Calculated properties

Crystal; Case; Theory; Remark; Result
Al(CH3)ClF* on Al-terminated D0₂₃ (tI16) ZrAl3(110); -; rev-vdW-DF2; -; "zero-point energy change on adsorption (ΔZPE) 0 eV; net atoms-in-molecules (AIM) charge of the adsorbate -1.06 e; adsorbate-induced work function change, one adsorbate per 1.47 nm² 0.24 eV; wavenumber of the stiffest harmonic adsorbate mode 3002 cm^-1"
BH2OC(CF3)(CHC(CF3)(O))(ads) on Ir(111); -; rev-vdW-DF2; "a bond is so stretched that an adsorbate may be little more than its pieces; a lower, chelated state may have been missed; some starts fell apart, so it may be short-lived"; "zero-point energy change on adsorption (ΔZPE) -0.16 eV; adsorbate-induced work function change, one adsorbate per 1.61 nm² 0.12 eV"
Al(iPr-amd)(C2H5)2 adsorbed on the aluminum-terminated NiAl(100) slab; iPr-amd: N,N'-diisopropylacetamidinate; rev-vdW-DF2; a bond is so stretched that an adsorbate may be little more than its pieces; "zero-point energy change on adsorption (ΔZPE) -0.02 eV; net atoms-in-molecules (AIM) charge of the adsorbate -2.91 e; adsorbate-induced work function change, one adsorbate per 1.49 nm² -0.80 eV; wavenumber of the stiffest harmonic adsorbate mode 3079 cm^-1"
HfI4 adsorbed on Si-terminated HfSi(210) (axes b < c < a); -; rev-vdW-DF2; -; "zero-point energy change on adsorption (ΔZPE) 0.01 eV; net atoms-in-molecules (AIM) charge of the adsorbate -0.67 e; adsorbate-induced work function change, one adsorbate per 1.07 nm² 0.04 eV; wavenumber of the stiffest harmonic adsorbate mode 153 cm^-1"